Sc$_4$Hf$_4$Ge$_7$Se$_{21}$ (space group P3) | r2SCAN+D4 | density ρ: 5.70 g/cm3 | energy relative to the most stable decomposition products: 38 meV per atom
double perovskite Ba$_2$NiMoO$_6$ | r2SCAN meta-GGA | density ρ: 6.69 g/cm3 | energy relative to the most stable decomposition products: -24 meV per atom | cohesion energy: 5.66 eV/atom
Na$_4$Pd$_2$Pt$_2$InGa (space group P2/m) | r2SCAN meta-GGA | density ρ: 6.98 g/cm3 | energy relative to the most stable decomposition products: 81 meV per atom | cohesion energy: 3.27 eV/atom | density of states at the Fermi level: 0.33 per eV per atom
Mg$_7$HfSn$_7$GeF$_{48}$ (space group P1) | r2SCAN meta-GGA | density ρ: 4.08 g/cm3 | energy relative to the most stable decomposition products: 23 meV per atom | cohesion energy: 4.54 eV/atom